Computed values

r2SCAN gives the (201̄) Co2 Fe8 Si1 surface (No. 12) an E_vac − EF of 4.75 eV.
r2SCAN+rVV10 predicts that the (001) surface of Sr3NiZn2 (Pnma) (no spin) has an E_vac − EF of 2.65 eV.
r2SCAN+rVV10 gives the (101̄4) In2 N1 Sc2 surface (No. 166) an E_vac − EF of 3.43 eV.
r2SCAN+rVV10 predicts that the (2-1-16) surface of Zr4O (R-3) has an E_vac − EF of 3.81 eV.
r2SCAN predicts that the (011) Co3 Cu1 Dy3 surface (No. 63) has an E_vac − EF of 2.95 eV.
r2SCAN gives the (110) B2 TiOs surface (No. 221) an E_vac − EF of 4.72 eV.
r2SCAN gives the (010) surface of Ti3CBi (Cmcm) an E_vac − EF of 4.24 eV.
r2SCAN+rVV10 predicts that the (010) surface of Cu2MoBr6 (C2/m) has an E_vac − EF of 5.88 eV.